r2SCAN+rVV10 run on bare Ag(111), etch step ClF3(g) → ClF2 (on 3 Ag) + F (on 3 Ag) (ClF3 breaking its Cl-F bond), 1.15 nm² cell (remark: not checked against measurements) finished: reaction energy with the separated reactants as the zero of energy = -4.86 eV